Calculated properties

compound; space group; case; theory; remark; result
gas-phase dissociative ionization e⁻ + SeMe(tBu) → SeMe⁺ + tBu + 2 e⁻; -; -; B2GP-PLYP-D3(BJ)//ωB97X-D3(BJ); not checked against measurements; thermochemical threshold energy at 0 K 11.25 eV
perovskite BaTiO₃:Sr,Zr (2 Sr_Ba + 2 Zr_Ti per 8 f.u.); -; one quasirandom arrangement, vanishing stress tensor, sp. gr. Cm; DD-PBE0 on r2SCAN+rVV10 geometries; not checked against measurements; calculated band gap 4.09 eV
O at the Σ9 (114)[1-10] symmetric tilt grain boundary in bcc W; -; 1.17 solute atoms per nm²; RPBE; the same calculation in r2SCAN missed its lab check; segregation energy from its most stable site in bulk W (negative if bound) (most stable site) -2.84 eV
monoclinic HfO₂; P2₁/c; Y–Ta defect pair (Y(Hf)–Ta(Hf)), lowest formation energy configuration for each q; HSEsol; not checked against measurements; "transition level above valence band (+1/0) 0.26 eV; pressure coefficient of the transition level's height above the valence band (+1/0) 7 meV/GPa; pressure coefficient of the transition level's depth below the conduction band (+1/0) 5 meV/GPa"
Cu; Fm3̄m; cleavage through a sheet of Sn on Cu sites in the (111) plane, Sn coverage 6.03 atoms nm⁻² or 1 per 3 primitive 1×1 cells, no net cell charge, cleavage through a 2.06 Å interlayer gap; RPBE on rescaled r2SCAN geometries; not checked against measurements; "change in the rigid work of separation per Sn atom (from the pure crystal's) -0.99 eV; peak traction (in rigid separation, estimated at r2SCAN's peak opening) 11.3 GPa; relative change in the peak traction (from the pure crystal's, estimated at r2SCAN's peak opening) -34.8 %"
α-quartz SiO2; P3221; C on O's site next to interstitial Li, charge 0, spin 1/2, about C1 symmetry, nucleus: Si with 3 O at 1.61 to 1.62 Å and 1 C at 1.83 Å, 1.83 Å from the atom with the most spin; HSE06 hybrid DFT; the isotropic part lacks core polarization; "isotropic ²⁹Si hyperfine coupling a 45.1 MHz; axial ²⁹Si hyperfine coupling b (A∥ = a + 2b) -1.25 MHz"
surface decomposition of CH₃C(CH₂)NC(CH₃)NCH(CH₂)CH₂* to CH₂CH(CH₂)NC(CH₃)NC(CH₂)CH₂* + H* on the Al termination of NiAl(100); -; -; harmonic transition-state theory on rev-vdW-DF2; this method missed its lab check on barriers; "log10 of the forward rate constant in s⁻¹ (200 °C) 7.3; log10 of the forward rate constant in s⁻¹ (300 °C) 8.3; log10 of the forward rate constant in s⁻¹ (400 °C) 9.1; log10 of the backward rate constant in s⁻¹ (300 °C, per site at unit coverages) 2.9"
SiO₂ on (001) silicon (model 2); -; Si dangling bond (backed by three Si, a centre of the Pb family) near the interface, 1.1 Å into the Si from interface 1, total charge +1, reaction: Si-H → bare Si + H in a nearby bond; r2SCAN meta-GGA; "one path at one site in one model; the same calculation in HSE06 missed its lab check"; "energy of the transition state relative to the neutral passivated site alone and a hole at the valence edge of Si 2.43 eV; energy of the final state relative to the neutral passivated site alone and a hole at the valence edge of Si 1.74 eV"
substitutional Zn on the Se site in freestanding 2H-WSe₂ monolayer; -; -; HSE06 hybrid DFT; -; "most stable charge with Fermi level in mid gap 0.00 e; highest stable charge 1 e; lowest stable charge -1 e"
3C-SiC; F4̄3m; Ag dopant on a Si site, 3C polytype, charge +1, spin 1, about C3v symmetry, nucleus: C with 4 Si at 1.88 to 1.89 Å, 2.91 Å from the atom with the most spin, mean of 6 alike; r2SCAN on HSE06 geometries; in a test radical the isotropic part was over 25% off the all-electron value; "isotropic ¹³C hyperfine coupling a 8.34 MHz; axial ¹³C hyperfine coupling b (A∥ = a + 2b) 2.40 MHz"
the reaction Al(CH3)2Cl* → Al(CH3)Cl* + CH3* on Al-terminated RuAl(100) precovered with 6.5 CH3 per nm²; -; 1.07 nm² cell; harmonic transition-state theory on optB88-vdW//rev-vdW-DF2; "the same calculation in rev-vdW-DF2 missed its lab check on clean surfaces' barriers; the saddle has no imaginary mode on a rigid slab; the layer rearranges into a higher form than its reference, and a lower one may exist; may be too fast, as any rise to the separated fragments isn't counted"; log10 of the reaction probability per collision from the gas (300 °C, if the layer doesn't block it) -14.8
Ir(111) surface with a 1/4 ML (2×2) oxygen overlayer in fcc hollow sites; -; "W atom (in Cl3OW; bonded to O and 3 Cl, and to O and Ir of the surface) of reacted WOCl4 (split into Cl3OW (on Ir and O) and Cl (on Ir)), adsorbed at a surface density of 0.98 × 10¹⁴ per cm²"; PBEsol ΔSCF on r2SCAN+rVV10 geometries; "not checked against measurements; other products may be lower; less sure for a transition metal in a compound"; core-level W 4f7/2 binding-energy shift (relative to W bonded to O and 4 Cl in gaseous WOCl4, after adding the adsorbate-free surface's work function) -3.33 eV
C; Fd3̄m; substitutional Mn, μ_tot(q = 0) = 1 μB, μ_tot(q = -1) = 0 μB; HISS; -; "mass-weighted displacement ΔQ between the charge states (0/-1) 0.16 amu^½ Å; largest displacement of an atom between the charge states (0/-1) 0.01 Å"
Mo(110)-(2×1) with 0.5 ML of O in threefold hollow sites; -; Cl atom (bonded to Hf, and to 2 Mo of the surface) of intact adsorbed HfCp2Cl2, adsorbed at a surface density of 0.89 × 10¹⁴ per cm²; r2SCAN+rVV10; -; "bond length Cl-Hf 2.78 Å; shortest bond length Cl-Mo (to the surface) 2.66 Å; longest bond length Cl-Mo (to the surface) 2.72 Å; height above the adsorbate-free surface's top heavy atom 1.2 Å"
one Zr atom on free-standing monolayer 1T-HfS2 with one S vacancy in the upper face; -; -; RPBE on r2SCAN+rVV10 geometries; "the same calculation in r2SCAN+rVV10 missed its lab check; may not be converged"; "energy relative to the free atom (at the transition state for passing through) -2.75 eV; energy relative to an adatom on the pristine sheet (at the transition state for passing through) 1.87 eV"
reactant complex of the gas-phase ligand exchange Pt(CH3)2(cod) + Al(C2H5)3 → Pt(C2H5)(CH3)(cod) + Al(C2H5)2(CH3); -; "singlet; cod: 1,5-cyclooctadiene"; ωB97X-D3(BJ); -; "Pt-C distance (bond that the reaction breaks) 2.05 Å; Pt-C Mayer bond order (bond that the reaction breaks) 0.97; Al-C distance (bond that the reaction breaks) 1.99 Å; Al-C Mayer bond order (bond that the reaction breaks) 1.00; Pt-C distance (bond that the reaction forms) 3.64 Å; Pt-C Mayer bond order (bond that the reaction forms) 0.00"